{"compound": "indium zinc oxide (amorphous, 1 In per 5 Zn)", "system": "O atom (bonded to 1 In and 2 Zn; 3.70 Å from the defect) at interstitial H (charge +1; as a hydroxyl; nearest metals Zn at 2.3 Å, Zn at 2.4 Å, Zn at 2.5 Å, Zn at 2.5 Å and Zn at 2.8 Å)", "method": "DFT-r2SCAN", "remark": "such values missed their lab check; a learned potential made the glass", "NQCC C_Q for ¹⁷O [MHz]": 3.29, "electric field gradient asymmetry parameter": 0.58}
{"compound": "amorphous In-Ga-Zn oxide (In:Ga:Zn = 4:1:1)", "system": "O atom (bonded to 3 In and 1 Ga at 1.92 to 2.34 Å), defect-free, quenched sample 6", "method": "HSE06 on r2SCAN geometries", "remark": "such values missed their lab check; a learned potential made the glass; the sign means little, as η is near 1", "NQCC C_Q for ¹⁷O [MHz]": 1.90}
{"compound": "amorphous In-Zn oxide (In:Zn = 1:2)", "system": "O atom (bonded to 2 In and 2 Zn; 3.21 Å from the defect) at interstitial H (charge -1; as H on metal; nearest metals Zn at 1.7 Å, Zn at 1.8 Å, In at 2.9 Å, Zn at 3.0 Å and Zn at 3.2 Å)", "method": "LAK on r2SCAN geometries", "remark": "such values missed their lab check; a learned potential made the glass; usually not the lowest form at this charge", "NQCC C_Q for ¹⁷O [MHz]": 1.14}
{"compound": "indium gallium oxide (amorphous, 1 In per 5 Ga)", "system": "O atom (bonded to 1 In and 3 Ga at 1.83 to 2.62 Å), pristine, quenched model 5", "method": "HSE06 on r2SCAN geometries", "remark": "such values missed their lab check; a learned potential made the glass", "NQCC C_Q for ¹⁷O [MHz]": 4.13}
{"compound": "amorphous In-Ga oxide (In:Ga = 1:1)", "system": "O atom (bonded to 1 In and 2 Ga; 3.35 Å from the defect) at interstitial H (charge +1; as a hydroxyl; nearest metals Ga at 2.3 Å, Ga at 2.4 Å, Ga at 2.7 Å, Ga at 2.8 Å and In at 2.9 Å)", "method": "HSE06 on r2SCAN geometries", "remark": "such values missed their lab check; a learned potential made the glass", "NQCC C_Q for ¹⁷O [MHz]": 5.58}
{"compound": "amorphous In-Ga-Zn oxide (In:Ga:Zn = 10:1:1)", "system": "O atom (bonded to 3 In at 2.02 to 2.19 Å), defect-free, quenched sample 5", "method": "DFT-r2SCAN", "remark": "such values missed their lab check; a learned potential made the glass", "NQCC C_Q for ¹⁷O [MHz]": 4.85, "electric field gradient asymmetry parameter": 0.40}
{"compound": "gallium zinc oxide (amorphous, 5 Ga per 1 Zn)", "system": "O atom (bonded to 3 Ga at 1.82 to 2.07 Å), pristine, quenched model 4", "method": "DFT-r2SCAN", "remark": "such values missed their lab check; a learned potential made the glass", "NQCC C_Q for ¹⁷O [MHz]": 5.75, "electric field gradient asymmetry parameter": 0.17}
{"compound": "gallium zinc oxide (amorphous, 1 Ga per 5 Zn)", "system": "O atom (bonded to 4 Zn at 1.93 to 2.15 Å) (the lower in coupling of 2 such), pristine, quenched model 5", "method": "DFT-r2SCAN", "remark": "such values missed their lab check; a learned potential made the glass", "NQCC C_Q for ¹⁷O [MHz]": -3.03, "electric field gradient asymmetry parameter": 0.64}
{"compound": "gallium zinc oxide (amorphous, 1 Ga per 2 Zn)", "system": "O atom (bonded to 1 Ga and 2 Zn; 3.27 Å from the defect) at an O vacancy holding one H (charge -1; as H on metal; the missing O was bonded to 1 Ga and 2 Zn; nearest metals Zn at 1.4 Å, Ga at 1.6 Å, Zn at 2.3 Å, Zn at 3.2 Å and Zn at 3.3 Å)", "method": "DFT-r2SCAN", "remark": "such values missed their lab check; a learned potential made the glass; metals trap two of the electrons, and in HSE06 such forms are almost never as stable as charge +1", "NQCC C_Q for ¹⁷O [MHz]": 2.97, "electric field gradient asymmetry parameter": 0.68}
{"compound": "amorphous indium gallium zinc oxide with an atomic ratio of In:Ga:Zn = 3:2:1", "system": "O atom (bonded to 3 In and 1 Ga at 1.92 to 2.40 Å), pristine, quenched model 6", "method": "HSE06 on r2SCAN geometries", "remark": "such values missed their lab check; a learned potential made the glass", "NQCC C_Q for ¹⁷O [MHz]": 3.33}
{"compound": "amorphous indium gallium zinc oxide with an atomic ratio of In:Ga:Zn = 3:1:1", "system": "O atom (bonded to 1 In and 2 Ga; 2.83 Å from the defect) at an O vacancy (charge +2; the missing O was bonded to 3 In and 1 Zn; nearest metals Zn at 2.1 Å, In at 2.3 Å, In at 2.4 Å, In at 2.6 Å and Ga at 3.8 Å)", "method": "DFT-r2SCAN", "remark": "such values missed their lab check; a learned potential made the glass", "NQCC C_Q for ¹⁷O [MHz]": 3.54, "electric field gradient asymmetry parameter": 0.65}
{"compound": "indium zinc oxide (amorphous, 2 In per 1 Zn)", "system": "O atom (bonded to 1 In and 3 Zn; 3.74 Å from the defect) at an O vacancy (charge +2; the missing O was bonded to 1 In and 3 Zn; nearest metals Zn at 1.8 Å, Zn at 2.0 Å, In at 2.7 Å, Zn at 2.7 Å and In at 3.3 Å)", "method": "DFT-r2SCAN", "remark": "such values missed their lab check; a learned potential made the glass", "NQCC C_Q for ¹⁷O [MHz]": -2.61, "electric field gradient asymmetry parameter": 0.37}
{"compound": "amorphous indium gallium zinc oxide with an atomic ratio of In:Ga:Zn = 1:4:1", "system": "O atom (neighbours Ga at 1.83 Å (which has 5 O), Zn at 1.83 Å (4 O), Ga at 1.92 Å (3 O); 2.42 Å from the defect) at an O vacancy holding one H (charge -1; as H on metal; the missing O was bonded to 2 Ga and 1 Zn; nearest metals Ga at 1.5 Å, Ga at 1.5 Å, Zn at 2.1 Å, Zn at 3.5 Å and Zn at 3.6 Å)", "method": "DFT-r2SCAN", "remark": "such values missed their lab check; a learned potential made the glass; metals trap two of the electrons, and in HSE06 such forms are almost never as stable as charge +1", "NQCC C_Q for ¹⁷O [MHz]": 3.70, "electric field gradient asymmetry parameter": 0.32}
{"compound": "indium gallium oxide (amorphous, 3 In per 1 Ga)", "system": "O atom (bonded to 3 In at 2.07 to 2.14 Å), pristine, quenched model 8", "method": "HSE06 on r2SCAN geometries", "remark": "such values missed their lab check; a learned potential made the glass", "NQCC C_Q for ¹⁷O [MHz]": 4.27}
{"compound": "amorphous indium gallium zinc oxide with an atomic ratio of In:Ga:Zn = 1:3:2", "system": "O atom (bonded to 2 Ga and 1 Zn; 3.53 Å from the defect) at interstitial H (charge -1; as H on metal; nearest metals Ga at 1.6 Å, Zn at 2.3 Å, Zn at 2.4 Å, Ga at 2.7 Å and Zn at 3.1 Å)", "method": "LAK on r2SCAN geometries", "remark": "such values missed their lab check; a learned potential made the glass; usually not the lowest form at this charge", "NQCC C_Q for ¹⁷O [MHz]": 5.22}
{"compound": "indium gallium oxide (amorphous, 1 In per 2 Ga)", "system": "O atom (bonded to 1 In and 2 Ga; 2.83 Å from the defect) at an O vacancy holding one H (charge +1; as H on metal; the missing O was bonded to 1 In and 3 Ga; nearest metals Ga at 1.9 Å, Ga at 1.9 Å, Ga at 2.4 Å, In at 2.7 Å and Ga at 3.2 Å)", "method": "DFT-r2SCAN", "remark": "such values missed their lab check; a learned potential made the glass; the sign means little, as η is near 1", "NQCC C_Q for ¹⁷O [MHz]": -4.98, "electric field gradient asymmetry parameter": 0.99}
{"compound": "amorphous indium gallium zinc oxide with an atomic ratio of In:Ga:Zn = 1:1:4", "system": "O atom (bonded to 1 Ga and 2 Zn; 3.07 Å from the defect) at interstitial H (charge +1; as a hydroxyl; nearest metals Zn at 2.4 Å, Zn at 2.4 Å, Zn at 2.4 Å, Zn at 2.6 Å and In at 2.7 Å)", "method": "DFT-r2SCAN", "remark": "such values missed their lab check; a learned potential made the glass; includes a lasting rearrangement of the glass", "NQCC C_Q for ¹⁷O [MHz]": 4.94, "electric field gradient asymmetry parameter": 0.80}
{"compound": "amorphous indium gallium zinc oxide with an atomic ratio of In:Ga:Zn = 2:3:1", "system": "O atom (of a hydroxyl; neighbours Zn at 2.23 Å (which has 5 O), Ga at 2.32 Å (5 O), In at 2.39 Å (6 O), In at 2.45 Å (6 O); H at 0.971 Å; 0.97 Å from the defect) at an O vacancy holding two H (charge +2; as one H on metal and a hydroxyl; the missing O was bonded to 1 In and 2 Ga; nearest metals Ga at 1.9 Å, In at 2.1 Å, Ga at 2.5 Å, In at 3.1 Å and Ga at 3.5 Å)", "method": "DFT-r2SCAN", "remark": "such values missed their lab check; a learned potential made the glass", "NQCC C_Q for ¹⁷O [MHz]": -6.46, "electric field gradient asymmetry parameter": 0.28}
{"compound": "amorphous Ga-Zn oxide (Ga:Zn = 2:1)", "system": "O atom (neighbours Ga at 1.85 Å (which has 4 O), Zn at 1.91 Å (5 O), Zn at 1.96 Å (4 O); 2.95 Å from the defect) at interstitial H (charge -1; as H on metal; nearest metals Ga at 1.7 Å, Zn at 1.8 Å, Ga at 2.2 Å, Zn at 3.0 Å and Ga at 3.1 Å)", "method": "DFT-r2SCAN", "remark": "such values missed their lab check; a learned potential made the glass; usually not the lowest form at this charge", "NQCC C_Q for ¹⁷O [MHz]": 4.45, "electric field gradient asymmetry parameter": 0.65}
{"compound": "indium zinc oxide (amorphous, 1 In per 1 Zn)", "system": "O atom (bonded to 2 In and 2 Zn; 3.38 Å from the defect) at interstitial H (charge -1; as a hydroxyl; nearest metals In at 2.2 Å, Zn at 2.3 Å, Zn at 2.3 Å, Zn at 2.5 Å and Zn at 2.8 Å)", "method": "LAK on r2SCAN geometries", "remark": "such values missed their lab check; a learned potential made the glass; it may ionize in a larger cell; metals trap two of the electrons, and in HSE06 such forms are almost never as stable as charge +1", "NQCC C_Q for ¹⁷O [MHz]": 3.02}
{"compound": "amorphous In-Ga-Zn oxide (In:Ga:Zn = 2:1:3)", "system": "O atom (bonded to 3 In at 2.08 to 2.13 Å), defect-free, quenched sample 5", "method": "DFT-r2SCAN", "remark": "such values missed their lab check; a learned potential made the glass", "NQCC C_Q for ¹⁷O [MHz]": 5.83, "electric field gradient asymmetry parameter": 0.39}
{"compound": "amorphous indium gallium zinc oxide with an atomic ratio of In:Ga:Zn = 3:1:2", "system": "O atom (bonded to 4 In; 2.23 Å from the defect) at interstitial H (charge -1; as a hydroxyl; nearest metals Ga at 2.3 Å, In at 2.6 Å, In at 2.8 Å, In at 2.8 Å and Ga at 3.0 Å)", "method": "LAK on r2SCAN geometries", "remark": "such values missed their lab check; a learned potential made the glass; it may ionize in a larger cell; metals trap two of the electrons, and in HSE06 such forms are almost never as stable as charge +1", "NQCC C_Q for ¹⁷O [MHz]": -2.27}
{"compound": "indium zinc oxide (amorphous, 5 In per 1 Zn)", "system": "O atom (bonded to 4 In; 3.61 Å from the defect) at an O vacancy holding two H (charge +2; as one H on metal and a hydroxyl; the missing O was bonded to 3 In; nearest metals In at 2.0 Å, In at 2.3 Å, In at 2.7 Å, Zn at 2.8 Å and In at 3.5 Å)", "method": "HSE06 on r2SCAN geometries", "remark": "such values missed their lab check; a learned potential made the glass; the sign means little, as η is near 1", "NQCC C_Q for ¹⁷O [MHz]": 3.16}
{"compound": "amorphous InGaZnO4 (cooled at 3 K/ps)", "system": "O atom (bonded to 1 In, 2 Ga and 1 Zn at 1.89 to 2.17 Å), defect-free, quenched sample 6", "method": "DFT-r2SCAN", "remark": "such values missed their lab check; a learned potential made the glass", "NQCC C_Q for ¹⁷O [MHz]": 2.99, "electric field gradient asymmetry parameter": 0.47}